Calculations on wurtsalt ZnZrN<sub>2</sub> with r²SCAN+D3(BJ)-ATM yield a mean atomic volume of 12.2 A^3/atom.